[r2SCAN+rVV10] NbF₅ adsorbate on the clean (111) surface of copper, coverage 1.14 per nm², intact: min. d(Nb–Cu), adsorbate Nb to surface Cu = 3.06 Å, largest Nb-F bond length change, adsorbed minus free molecule = 0.052 Å